First-principles data

r2SCAN+rVV10 predicts that a top Co atom (originally bonded to 5 Cl) on CoCl2(10-14) (1.49 nm² cell) has a Bader charge of the Co atom of 1.21 e and a length of the Co atom's shortest bond to the surface of 2.32 Å.